Calculated properties

| Formula | Symmetry | Functional | Bulk modulus K [GPa] |
|---|---|---|---|
| RbNiAsO4 | R-3 | r2SCAN+U | 63 |
| LaYSe3 | Pnma | r²SCAN | 68 |